Relaxed structures from a DFT study of B on Mg's site next to Sc on Mg's site in MgO (Fm-3m)

They can include metastable forms, forms that only their symmetry keeps from distorting, and reference structures, such as a clean host or a free molecule. Many lattices were held, and may come from another functional. Learned potentials proposed many of the starting structures, and made any amorphous part.

A supercell with the defect (1 B, 37 Mg, 39 O and 1 Sc atoms, charge -1, net moment 1 μB), relaxed in r2SCAN:
78
Lattice="-6.3057 4.2038 -6.3057 4.2038 6.3057 -6.3057 6.3057 -4.2038 -6.3057" pbc="T T T"
Mg 4.179 6.298 -18.885
Mg 2.055 4.204 -14.67
O 4.24 4.167 -14.715
Mg 6.328 4.216 -14.725
O 2.415 6.229 -14.587
O 4.159 2.098 -12.668
Mg 6.281 2.079 -12.734
O 6.318 4.226 -12.662
Mg 0 4.284 -12.681
O 0.011 2.084 -12.62
Mg 2.093 2.101 -12.612
O 8.394 2.112 -12.629
O 2.1 4.198 -12.598
Mg 4.191 4.203 -12.639
Mg 2.061 6.304 -12.62
Mg -0.024 8.371 -12.509
O 0.002 6.325 -12.436
O 6.179 2.018 -10.835
Mg 6.281 4.231 -10.662
O -2.041 2.176 -10.584
O 0.014 0.011 -10.496
Mg 2.113 0.012 -10.504
O 4.189 -0.013 -10.514
Mg 6.257 -0.005 -10.473
O 8.363 0.008 -10.469
Mg 0.027 2.109 -10.55
O 2.096 2.11 -10.53
Mg 4.216 2.103 -10.476
Mg -2.083 4.228 -10.53
O 0.006 4.198 -10.498
Mg 2.092 4.207 -10.524
O 4.218 4.204 -10.512
O -2.129 6.309 -10.491
Mg -0.005 6.299 -10.474
O 2.123 6.303 -10.495
Mg 4.206 6.297 -10.511
Mg -2.132 8.423 -10.482
O 0 8.426 -10.476
Sc 8.136 2.201 -10.246
B 6.57 3.057 -8.678
O 4.198 -2.12 -8.417
Mg 6.3 -2.123 -8.407
O 6.308 -0.142 -8.416
Mg 0.116 -0.027 -8.388
O 2.125 0.001 -8.407
Mg 4.275 0.086 -8.413
Mg -1.961 2.125 -8.376
O 0.041 2.11 -8.415
Mg 2.078 2.112 -8.405
O 4.037 2.128 -8.414
Mg -4.214 4.249 -8.389
O -2.109 4.176 -8.414
Mg 0.013 4.196 -8.421
O 2.076 4.228 -8.408
Mg 4.113 4.168 -8.384
O -4.203 6.286 -8.413
Mg -2.122 6.309 -8.422
O -0.004 6.292 -8.433
Mg 2.112 6.307 -8.414
O 4.203 6.292 -8.404
O 6.164 4.307 -8.252
Mg 4.237 -2.089 -6.351
Mg 4.26 2.12 -6.361
O -0.013 4.158 -6.35
O 0.059 -0.005 -6.267
Mg 2.133 0.029 -6.318
O 4.213 0.021 -6.319
O -2.106 2.101 -6.311
Mg 0.014 2.086 -6.286
O 2.093 2.113 -6.278
O -4.207 4.192 -6.294
Mg -2.106 4.21 -6.3
Mg 2.074 4.218 -6.275
O 4.168 4.211 -6.267
O 2.116 -0.024 -4.189
Mg -2.097 2.096 -4.191
O -0.004 2.079 -4.213
Mg 2.095 2.104 -4.202

A supercell with the defect (1 B, 37 Mg, 39 O and 1 Sc atoms, charge -1, net moment 1 μB), relaxed in HSE06:
78
Lattice="-6.3057 4.2038 -6.3057 4.2038 6.3057 -6.3057 6.3057 -4.2038 -6.3057" pbc="T T T"
Mg 4.179 6.298 -18.885
Mg 2.054 4.204 -14.67
O 4.241 4.165 -14.715
Mg 6.328 4.216 -14.724
O 2.413 6.23 -14.595
O 4.16 2.097 -12.668
Mg 6.281 2.077 -12.734
O 6.319 4.227 -12.664
Mg 0 4.285 -12.682
O 0.013 2.083 -12.621
Mg 2.094 2.1 -12.612
O 8.395 2.112 -12.625
O 2.099 4.199 -12.599
Mg 4.19 4.202 -12.64
Mg 2.059 6.304 -12.625
Mg -0.024 8.37 -12.505
O 0.001 6.325 -12.432
O 6.188 2.018 -10.833
Mg 6.28 4.232 -10.667
Mg 0.029 2.109 -10.552
O -2.037 2.17 -10.588
O 0.009 0.011 -10.497
Mg 2.113 0.013 -10.503
O 4.19 -0.013 -10.514
Mg 6.257 -0.005 -10.473
O 8.362 0.016 -10.469
O 2.097 2.11 -10.531
Mg 4.22 2.104 -10.474
Mg -2.083 4.227 -10.531
O 0.006 4.196 -10.497
Mg 2.092 4.207 -10.525
O 4.218 4.204 -10.512
O -2.13 6.308 -10.49
Mg -0.005 6.298 -10.473
O 2.123 6.303 -10.495
Mg 4.205 6.297 -10.512
Mg -2.132 8.422 -10.481
O 0 8.427 -10.475
Sc 8.137 2.204 -10.246
B 6.567 3.07 -8.674
O 4.198 -2.121 -8.418
Mg 6.3 -2.124 -8.407
O 6.308 -0.144 -8.416
Mg 0.115 -0.029 -8.388
O 2.124 0 -8.408
Mg 4.275 0.087 -8.413
Mg -1.956 2.126 -8.375
O 0.042 2.11 -8.415
Mg 2.077 2.111 -8.405
O 4.033 2.127 -8.413
Mg -4.214 4.249 -8.389
O -2.109 4.174 -8.415
Mg 0.014 4.195 -8.421
O 2.076 4.23 -8.408
Mg 4.108 4.167 -8.383
O -4.202 6.286 -8.414
Mg -2.122 6.308 -8.422
O -0.004 6.291 -8.432
Mg 2.112 6.307 -8.413
O 4.202 6.292 -8.404
O 6.158 4.306 -8.246
Mg 4.239 -2.089 -6.354
Mg 4.261 2.12 -6.362
O -0.013 4.156 -6.351
O 0.058 -0.005 -6.267
Mg 2.133 0.029 -6.319
O 4.213 0.021 -6.319
O -2.106 2.1 -6.312
Mg 0.015 2.085 -6.285
O 2.093 2.113 -6.277
O -4.207 4.192 -6.294
Mg -2.106 4.209 -6.299
Mg 2.073 4.218 -6.275
O 4.166 4.21 -6.265
O 2.117 -0.026 -4.189
Mg -2.096 2.095 -4.19
O -0.003 2.079 -4.213
Mg 2.096 2.104 -4.202

A supercell with the defect (1 B, 37 Mg, 39 O and 1 Sc atoms, charge -1, net moment 1 μB), relaxed in PBEsol:
78
Lattice="-6.3057 4.2038 -6.3057 4.2038 6.3057 -6.3057 6.3057 -4.2038 -6.3057" pbc="T T T"
Mg 2.052 4.209 -14.671
O 4.238 4.169 -14.715
Mg 6.328 4.217 -14.725
O 2.416 6.238 -14.589
O 4.159 2.099 -12.666
Mg 6.282 2.083 -12.736
O 6.318 4.228 -12.662
Mg 0 4.281 -12.68
O 0.009 2.084 -12.617
Mg 2.092 2.102 -12.613
O 8.394 2.113 -12.624
Mg 10.484 2.095 -12.579
O 2.099 4.2 -12.598
Mg 4.191 4.204 -12.637
Mg 2.062 6.306 -12.621
Mg -0.021 8.372 -12.513
O 0.003 6.327 -12.446
O 6.182 2.029 -10.833
Mg 6.281 4.224 -10.653
O -2.052 2.168 -10.571
O 0.008 0.012 -10.496
Mg 2.113 0.013 -10.505
O 4.19 -0.011 -10.514
Mg 6.259 0.001 -10.47
O 8.364 0.012 -10.47
Mg 0.023 2.107 -10.546
O 2.096 2.109 -10.53
Mg 4.216 2.105 -10.477
Mg -2.085 4.228 -10.528
O 0.003 4.197 -10.5
Mg 2.091 4.208 -10.524
O 4.215 4.206 -10.511
O -2.129 6.311 -10.494
Mg -0.006 6.301 -10.476
O 2.122 6.305 -10.496
Mg 4.206 6.298 -10.512
Mg -2.132 8.425 -10.483
O -0.001 8.428 -10.477
Sc 8.141 2.192 -10.249
B 6.567 3.013 -8.673
O 4.198 -2.12 -8.417
Mg 6.3 -2.125 -8.407
O 6.307 -0.143 -8.414
Mg 0.119 -0.024 -8.389
O 2.129 0.002 -8.407
Mg 4.275 0.084 -8.412
Mg -1.969 2.119 -8.378
O 0.041 2.112 -8.415
Mg 2.079 2.114 -8.405
O 4.046 2.129 -8.414
Mg -4.211 4.246 -8.392
O -2.109 4.177 -8.414
Mg 0.01 4.195 -8.421
O 2.076 4.23 -8.408
Mg 4.115 4.169 -8.386
O -4.203 6.288 -8.414
Mg -2.123 6.31 -8.422
O -0.005 6.293 -8.435
Mg 2.112 6.307 -8.413
O 4.206 6.288 -8.403
O 6.178 4.285 -8.268
Mg 4.26 2.121 -6.361
Mg 4.234 -2.091 -6.347
O 0.057 -0.003 -6.267
Mg 2.133 0.028 -6.316
O 4.212 0.019 -6.316
O -2.107 2.104 -6.31
Mg 0.013 2.088 -6.287
O 2.096 2.115 -6.279
O -4.208 4.189 -6.299
Mg -2.104 4.211 -6.299
O -0.012 4.161 -6.347
Mg 2.074 4.221 -6.275
O 4.171 4.212 -6.271
O 2.116 -0.024 -4.188
Mg -2.096 2.098 -4.191
O -0.004 2.081 -4.213
Mg 2.094 2.106 -4.202

A supercell with the defect (1 B, 37 Mg, 39 O and 1 Sc atoms, charge -1, net moment 1 μB), relaxed in RPBE:
78
Lattice="-6.3057 4.2038 -6.3057 4.2038 6.3057 -6.3057 6.3057 -4.2038 -6.3057" pbc="T T T"
Mg 2.055 4.208 -14.669
O 4.238 4.169 -14.715
Mg 6.328 4.217 -14.724
O 2.413 6.235 -14.581
O 4.158 2.1 -12.664
Mg 6.281 2.084 -12.735
O 6.317 4.226 -12.658
Mg 0.001 4.281 -12.681
O 0.008 2.088 -12.617
Mg 2.091 2.102 -12.613
O 8.394 2.113 -12.625
Mg 10.484 2.096 -12.581
O 2.1 4.199 -12.595
Mg 4.192 4.204 -12.634
Mg 2.063 6.305 -12.617
O 0.004 6.326 -12.455
Mg -0.02 8.372 -12.519
O 6.174 2.026 -10.829
O -2.056 2.173 -10.566
Mg 6.282 4.222 -10.64
O 0.01 0.012 -10.497
Mg 2.112 0.012 -10.505
O 4.187 -0.012 -10.515
Mg 6.258 -0.001 -10.472
O 8.366 0.005 -10.473
Mg 0.022 2.108 -10.544
O 2.096 2.109 -10.528
Mg 4.211 2.104 -10.476
Mg -2.086 4.231 -10.528
O 0.003 4.198 -10.501
Mg 2.092 4.207 -10.521
O 4.214 4.206 -10.508
O -2.127 6.312 -10.497
Mg -0.006 6.302 -10.479
O 2.121 6.306 -10.496
Mg 4.206 6.299 -10.51
Mg -2.131 8.423 -10.485
O -0.002 8.426 -10.479
Sc 8.141 2.189 -10.249
B 6.569 2.995 -8.674
O 4.199 -2.116 -8.417
Mg 6.3 -2.121 -8.407
O 6.31 -0.13 -8.416
Mg 0.119 -0.024 -8.387
O 2.131 0.002 -8.407
Mg 4.277 0.084 -8.413
Mg -1.98 2.117 -8.379
O 0.038 2.11 -8.415
Mg 2.081 2.113 -8.404
O 4.055 2.128 -8.415
Mg -4.211 4.248 -8.393
O -2.11 4.18 -8.414
Mg 0.008 4.195 -8.421
O 2.076 4.229 -8.407
Mg 4.12 4.168 -8.388
O -4.204 6.29 -8.414
Mg -2.123 6.31 -8.423
O -0.005 6.294 -8.435
Mg 2.112 6.308 -8.413
O 4.207 6.289 -8.403
O 6.188 4.284 -8.28
Mg 4.261 2.12 -6.363
Mg 4.231 -2.089 -6.345
O 0.057 -0.003 -6.265
Mg 2.133 0.027 -6.313
O 4.212 0.019 -6.316
O -2.108 2.104 -6.31
Mg 0.011 2.087 -6.289
O 2.098 2.115 -6.282
O -4.209 4.189 -6.3
Mg -2.105 4.212 -6.299
O -0.012 4.161 -6.346
Mg 2.075 4.219 -6.277
O 4.174 4.212 -6.274
O 2.115 -0.021 -4.187
Mg -2.098 2.099 -4.193
O -0.004 2.082 -4.212
Mg 2.094 2.106 -4.204
